DFT results

| crystal | system | functional | remark | mean Born effective charge of Hf [e] | mean Born effective charge of O [e] |
|---|---|---|---|---|---|
| tetragonal P42/nmc HfO2 | coherent with the (011) plane of the polar phase at +3% biaxial strain, in its own most stable orientation | r2SCAN+rVV10 | the tetragonal cell is distorted, and is tetragonal only on average | 5.15 | -2.58 |